DFT results

oxygen vacancy near the a-Al<sub>2</sub>O<sub>3</sub>/a-InGaZnO<sub>4</sub> interface, 0.6 Å into the a-Al<sub>2</sub>O<sub>3</sub> from interface 1
functional: TASK
remark: one site in one model; one charge is only metastable; a lower structure may be missing; the same calculation in HSE06 missed its lab check
transition level above valence band of amorphous InGaZnO4 (+2/0): 3.71 eV

model 2 of the a-SiO<sub>2</sub>/a-InGaZnO<sub>4</sub> interface with a nearby oxygen vacancy, 6.6 Å from interface 1 in a-InGaZnO<sub>4</sub>, coordinated by 3 Ga and 1 In
functional: TASK
remark: one site in one model; the glass itself may hold the carrier; a nearby site is lower; a lower state of another sort isn't counted; a lower structure may be missing; the same calculation in HSE06 missed its lab check
transition level above valence band of amorphous InGaZnO4 (+2/0): 1.51 eV